Computed values

Q: What does r2SCAN meta-GGA give for trigonal Li2ZrP2 (#164)?
A: The shear modulus is 54 GPa and the Young's modulus E is 128 GPa.

Q: What does r²SCAN+rVV10 give for rhombohedral CoRhI6 (#146)?
A: The theoretical density is 6.04 g/cc, the energy above the lowest-energy combination of other phases is 2 meV/atom and the crystal binding energy relative to isolated atoms is 2.71 eV per atom.

Q: What does HSE06 hybrid DFT give for trigonal KBiZn2Te4 (#164)?
A: The heat of formation is -0.60 eV per atom.

Q: What does DFT (PBE) give for cubic IrBe3 (#223)?
A: The theoretical density is 9.14 g/cc, the energy above the lowest-energy combination of other phases is 190 meV/atom, the crystal binding energy relative to isolated atoms is 4.89 eV per atom and the electronic density of states at the Fermi level N(EF) is 0.44 per eV per atom.

As measured, AgInTe2 (I-42d) has a cohesive energy of 2.68 eV per atom (heat of atomization). As measured, AgInTe2 (chalcopyrite, I-42d) has a density of 6.12 g/cm³ (X-ray).
Q: What does r2SCAN meta-GGA give for tetragonal AgInTe2 (#123)?
A: The theoretical density is 7.27 g/cc, the energy above the lowest-energy combination of other phases is 144 meV/atom, the crystal binding energy relative to isolated atoms is 2.68 eV per atom and the electronic density of states at the Fermi level N(EF) is 0.45 per eV per atom.

Q: What does r²SCAN+U give for Ba2VO4 (I4/mmm)?
A: The V/N is 15.2 Å³ per atom.

Task: estimate the r2SCAN meta-GGA result for U2Os3Si (P63/mmc).
Answer: theoretical density 17.58 g/cc, energy above the lowest-energy combination of other phases -20 meV/atom, crystal binding energy relative to isolated atoms 7.08 eV per atom and electronic density of states at the Fermi level N(EF) 1.00 per eV per atom

Q: What does HSE06, on r²SCAN+rVV10's cells give for Cs4CaCdSe4 (I-4)?
A: The dE_g/dP (HSE06) is 169 meV per GPa and the derivative of the HSE06 energy gap with respect to ln V is -4.01 eV.

Q: What does r2SCAN meta-GGA give for FeCoRuGe (P21/m)?
A: The V/N is 12.6 Å³ per atom.

Task: estimate the r²SCAN+U result for orthorhombic Ba3TiTc2O9 (#38).
Answer: heat of formation -2.81 eV per atom

Q: What does r2SCAN meta-GGA give for orthorhombic HfMoSn4 (#22)?
A: The compression modulus is 100 GPa.

Q: What does r²SCAN+U give for RbVWCl6 (P3m1)?
A: The theoretical density is 3.34 g/cc.

Q: What does DFT (PBE) give for EuP2N4 (I-4)?
A: The theoretical density is 4.93 g/cc, the energy above the lowest-energy combination of other phases is -153 meV/atom and the crystal binding energy relative to isolated atoms is 5.02 eV per atom.

Q: What does r²SCAN+rVV10 give for rhombohedral Li2V5F12 (#148)?
A: The V/N is 11.6 Å³ per atom.

Q: What does r2SCAN meta-GGA give for FeCoP3S (P21)?
A: The heat of formation is -0.48 eV per atom.

Q: What does r2SCAN meta-GGA give for rhombohedral Pd2Be5B (#160)?
A: The heat of formation is -0.05 eV per atom.

Q: What does PBEsol+U+V give for cubic Ba2TaMoO6 (#225) (element: Mo)?
A: The average linear-response Hubbard U is 4.70 eV and the average intersite interaction V with the ligands from linear-response theory is 1.24 eV.

Q: What does DFT (PBEsol) give for rhombohedral Cu2Mg3S4 (#166)?
A: The heat of formation is -1.02 eV per atom.

Q: What does DFT (PBE) give for orthorhombic KNa2AuO2 (#58)?
A: The heat of formation is -1.09 eV per atom.

Q: What does DFT (PBE) give for tetragonal LuPdN (#123)?
A: The magnetization M is 0.00 μ_B/atom.

Task: estimate the r2SCAN meta-GGA result for KTi2F7 (I4/mmm).
Answer: theoretical density 3.50 g/cc, energy above the lowest-energy combination of other phases 55 meV/atom and crystal binding energy relative to isolated atoms 5.15 eV per atom

Task: estimate the r²SCAN+U result for Al3CrO5(OH)2 (Cc).
Answer: theoretical density 4.04 g/cc and energy above the lowest-energy combination of other phases 54 meV/atom

Task: estimate the r2SCAN meta-GGA result for tetragonal ZrPSe (#129).
Answer: theoretical density 5.47 g/cc, energy above the lowest-energy combination of other phases 23 meV/atom, crystal binding energy relative to isolated atoms 5.18 eV per atom and electronic density of states at the Fermi level N(EF) 0.24 per eV per atom

Q: What does DFT (PBEsol) give for rhombohedral KTi4As5 (#166)?
A: The theoretical density is 5.23 g/cc and the electronic density of states at the Fermi level N(EF) is 0.35 per eV per atom.

Task: estimate the r2SCAN meta-GGA result for orthorhombic Ca2LaO2(AsO4) (#36).
Answer: theoretical density 4.40 g/cc and crystal binding energy relative to isolated atoms 5.68 eV per atom

Task: estimate the r2SCAN meta-GGA result for W2OsB2 (P4/mbm).
Answer: compression modulus 367 GPa

Q: What does r2SCAN meta-GGA give for K2Se2 (P-62m)?
A: The theoretical density is 2.82 g/cc, the energy above the lowest-energy combination of other phases is -35 meV/atom and the crystal binding energy relative to isolated atoms is 2.81 eV per atom.

Task: estimate the r²SCAN+U result for monoclinic CaCo3(P2O7)2 (#14).
Answer: maximum local magnetic moment 2.64 Bohr magnetons, magnetization 0.00 T and min(E_non-FM) − EFM -2 meV per magnetic atom

Q: What does r2SCAN meta-GGA give for rhombohedral BaSr3MgSe5 (#160)?
A: The heat of formation is -2.14 eV per atom.

Task: estimate the r2SCAN meta-GGA result for rhombohedral Pb2Bi4Sb2Te11 (#166).
Answer: V/N 35.5 Å³ per atom

Q: What does HSE06 hybrid DFT give for Zr2IBr3 (Pm)?
A: The calculated min. direct gap is 0.81 eV.

Q: What does DFT (PBE) give for monoclinic Gd3C2Cl3 (#11)?
A: The V/N is 22.6 Å³ per atom.